Calculated properties

When body-centered cubic Li(100) on top of cubic NbC(100) is calculated with r2SCAN+rVV10, the work of separation is 1.64 J m⁻², the shortest distance across the interface is 2.05 angstrom and the CPD is -0.602 eV.
We ran r2SCAN+rVV10 on matlockite-type BaHCl(001) on top of hexagonal BaNiO3(11-20) and found that its work of separation is 0.664 J m⁻², its shortest distance across the interface is 2.74 angstrom and its dipole potential step across the interface is 0.619 eV.
We ran r2SCAN+rVV10 on Cd(0001) on HfO2(111) (baddeleyite structure) (remark: this method failed a lab check: a work of adhesion's change between two substrates) and found that its work of separation is 0.510 J m⁻², its min(W_sep, 2γ_metal) is 0.510 J m⁻² and its wetting angle is 83.7 degrees.
When cubic AlP(110) deposited on orthorhombic Sn2S3(101) is calculated with r2SCAN+rVV10 with HSE06 band edges, the valence band offset of AlP with respect to Sn2S3 is -0.535 eV and the conduction band offset of AlP with respect to Sn2S3 is 0.506 eV.
When cubic YN(100) deposited on tetragonal Ga2AsP(001) [zincblende (100)] is calculated with r2SCAN+rVV10 with HSE06 band edges, the valence band offset of YN with respect to Ga2AsP is -0.967 eV and the conduction band offset of YN with respect to Ga2AsP is -1.66 eV.
We ran r2SCAN+rVV10 on 3C-Ag(100) on top of tetragonal AgInSe2(110) (remark: this method failed a lab check: work of separation) and found that its work of separation is 1.01 J m⁻².
When the GaAs/Cd0.4375Zn0.5625S heterojunction, strained to Ge (110) is calculated with HSE06 + spin-orbit coupling, the valence band offset of GaAs with respect to Cd0.4375Zn0.5625S is 1.49 eV, the computed E_g(GaAs) is 1.31 eV and the computed E_g(Cd0.4375Zn0.5625S) is 2.56 eV.
We ran r2SCAN+rVV10 on tetragonal YB4(100) on top of hexagonal Ru(0001) and found that its work of separation is 3.16 J m⁻², its shortest distance across the interface is 2.21 angstrom and its CPD is -1.39 eV.